{"compound": "NH₂-terminated α-cristobalite SiO₂(101) (4.9 NH₂/nm²)", "system": "band of the symmetric C-H stretch of CH3 bonded to Si (3 modes per cell) at the reacting site after the step N-H* + SiMe3(NMe2) → N-SiMe3* + HNMe2, 1.6 nm² cell", "method": "PBEsol", "remark": "such values missed their lab check in r2SCAN+rVV10; one of several forms of this termination; the product may have lower forms", "intensity-weighted centroid of the harmonic frequencies [cm-1]": 2944}
{"compound": "2D heterojunction of monolayer PtSe₂ and polar α-In₂Se₃-structured monolayer Ga₂Se₃", "system": "1×1 on 1×1 cells, the polar layer strained to fit, the polar layer's dipole towards PtSe2, which lies on its fourfold side", "method": "optB86b-vdW", "remark": "not checked against measurements", "interlayer binding energy Eb [meV Å⁻²]": 20.93, "perpendicular distance between facing atomic planes of neighbouring layers [angstrom]": 3.030, "V(top vacuum) − V(bottom vacuum) [V]": 0.910}
{"compound": "4H-carborundum", "system": "Siᵢ defect, in its lowest form at each charge", "method": "r2SCAN", "remark": "one charge would lose its carrier to a band; not checked against measurements", "(2-/0) charge transition level above the VBM [eV]": 2.72, "pressure coefficient of the (0/-2) transition level relative to the valence band maximum [meV/GPa]": 19, "∂(E_CBM − ε(0/-2))/∂P [meV/GPa]": -16}
{"compound": "cyclo[C(CHCH₂)CHCHCHCHCH](ads) on Mo(321)", "method": "RPBE//rev-vdW-DF2", "remark": "the same calculation in rev-vdW-DF2 missed its lab check", "adsorption energy (negative values indicate binding) [eV]": -1.91, "E_f (vs. CH₄(g), H₂(g)) [eV]": 7.90}
{"compound": "the aqueous equilibrium [YCl(H2O)7]²⁺ + Cl⁻ ⇌ [YCl2(H2O)6]⁺ + H2O", "method": "ωB97M-V/SMD//B3LYP-D4 with 12 explicit outer waters", "remark": "this method missed its lab check; the method's mean absolute error on like measurements is 1.8 log units; a species may have a lower form", "log₁₀ K_bind (25 °C)": -3.7, "standard Gibbs free energy of reaction at 25 °C [kJ/mol]": 21.1}
{"compound": "a-InGaZnO₄", "system": "O atom (bonded to 1 In, 2 Ga and 1 Zn; 2.68 Å from the defect) at an O vacancy holding one H (charge +1; as H on metal; the missing O was bonded to 1 In, 1 Ga and 1 Zn; nearest metals Zn at 2.0 Å, Ga at 2.0 Å, In at 2.5 Å, Ga at 2.7 Å and Ga at 3.1 Å)", "method": "r2SCAN", "remark": "such values missed their lab check; a learned potential made the glass", "C_Q(¹⁷O) [MHz]": -1.63, "asymmetry parameter of the nuclear quadrupole interaction": 0.87}
{"compound": "conversion of adsorbed CH₃CHCH₂ and adsorbed oxygen into adsorbed CH₂CHCH₂ and adsorbed OH on Cu(111)", "method": "optB88-vdW//rev-vdW-DF2", "remark": "not checked against measurements", "ΔEr (each adsorbed species calculated separately) [eV]": -0.18}
{"compound": "an O vacancy in a stack of amorphous HfO2 between Ru(0001) electrodes", "system": "7.5 Å from the electrode's outer plane at interface 1, in the amorphous HfO2, at a site bonded to 3 Hf, 10.5×10¹³ per cm²", "method": "LAK", "remark": "one site in one model; the defect moves or rebonds away from this site; includes a wider rearrangement of the stack; a lone defect's would differ; far spins add noise; not checked against measurements", "formation energy with EF at the electrode Fermi level, relative to O₂ molecules [eV]": 3.38, "energy to transfer this site's O into an inner interstitial site of the electrode (negative if energetically favourable) [eV]": 4.47, "relocation energy of oxygen from this site to the nearest interface (negative if favorable) [eV]": -0.09}
{"compound": "an NbOI2-type monolayer of NbOCl2", "system": "at +2% biaxial strain, relaxed from a polar start", "method": "r²SCAN+rVV10", "remark": "not checked against measurements", "valence band maximum relative to the vacuum above (at X) [eV]": -6.197, "CBM energy at the Y point referenced to the top-surface vacuum level [eV]": -5.000}
{"compound": "Ru(0001) with one hcp-bound O atom per four top-layer Ru atoms (2×2 periodicity)", "system": "B atom (bonded to 3 F, and to O of the surface) of intact adsorbed BF3, coverage 0.99 per nm²", "method": "RPBE ΔSCF on r²SCAN+rVV10 geometries", "remark": "its lab check passed, but had no case like this", "B 1s core-level binding energy relative to EF (calibrated against one experimental peak) [eV]": 193.34}
{"compound": "gaseous SiEtF2", "system": "name: ethyldifluorosilicon", "method": "PBE0-D3(BJ)//ωB97X-D3(BJ)", "remark": "this method's mean absolute error is over its lab check's limit", "adiabatic electron affinity (AEA) [eV]": 1.48}
{"compound": "gas-phase reaction CoCp2 + Si(OH)4 → Co(OSi(OH)3)Cp + CpH", "system": "second reactant: a molecular model of a silanol, in a model with no Si-H; surface modeled: silica", "method": "ωB97X-D3(BJ)", "doublet TS entropy relative to isolated reactants (T = 298 K, p = 1 bar) [J/(mol K)]": -177.0, "ΔZPVE from the separated reactants to the doublet TS [kJ/mol]": -4.4}
{"compound": "fully passivated Ge(100)-2×1 with one OH on each dimer atom along one side of the row and one H on each along the other", "system": "band of the O-H stretch of OH bonded to Ge and Hf (one mode per cell) at the reacting site after the step O-H* + HfCl4 → O-HfCl3* + HCl, 1.3 nm² cell", "method": "r²SCAN+rVV10", "remark": "the product may have lower forms", "bond length averaged over the stretching bonds [angstrom]": 0.972, "axial component of the bond's Cartesian interatomic force constant [eV/Å²]": 44.9}
{"compound": "vapor-phase conversion of IrCl(CO)₂ into Ir(SiH₂Cl)Cl₂(CO)₂ via SiH₂Cl₂ oxidative addition", "method": "ωB97X-D3(BJ)", "d(Si–Cl) of the broken bond in the product [angstrom]": 3.44, "Mayer bond order between the formerly bonded Si and Cl atoms in the product": 0.07, "Ir–Si internuclear separation for the product's new bond [angstrom]": 2.33, "Mayer bond order of the new Ir-Si bond in the product": 0.88, "Ir–Cl internuclear separation for the product's new bond [angstrom]": 2.30, "Mayer bond order of the new Ir-Cl bond in the product": 0.81}
{"compound": "InAl7N8", "space_group": "Cm", "system": "Cr on Al's site, an ordered alloy, on the 4b site with 4 N neighbours at a mean 1.89 Å, with the pure elements as reservoirs", "method": "HSE06", "remark": "a hybrid suits this metal reservoir poorly; not checked against measurements", "defect formation energy at mid-gap [eV]": 2.89, "thermodynamically stable charge state at EF = E_VBM + Eg/2 [e]": 0.00, "defect formation energy ΔHD,q (q = +2, EF = EV) [eV]": 0.38, "defect formation energy ΔHD,q (q = +1, EF = EV) [eV]": 0.63, "defect formation energy ΔHD,q (q = 0, EF = EV) [eV]": 2.89, "defect formation energy ΔHD,q (q = -1, EF = EV) [eV]": 6.50}
{"compound": "Al(CH₃)₂Cl₂ on the Al/Sc-terminated (111) surface of Al₃Sc", "method": "rev-vdW-DF2", "remark": "some starts fell apart, so it may be short-lived", "shortest Cl–Sc bond length between adsorbate and surface [angstrom]": 2.62, "Al–C bond distance in the adsorbate [angstrom]": 1.95, "max. Al-Cl bond length (adsorbate) [angstrom]": 2.35}